Within r2SCAN, Ni on Al's site in zinc-blende AlP [F-43m] is found to have a nearest-neighbour Ni–P distance, charge state 0 of 2.29 Å, an off-center distance of the Ni dopant, charge state 0 of 0.03 Å, a nearest-neighbour Ni–P distance, charge state -1 of 2.27 Å and an off-center distance of the Ni dopant, charge state -1 of 0.12 Å.
Ni on Ga's site in zinc-blende GaP [F-43m] was studied in r2SCAN (remark: this charge state isn't settled), where its nearest-neighbour Ni–P distance, charge state +1 equals 2.18 Å and its off-center distance of the Ni dopant, charge state +1 equals 0.13 Å.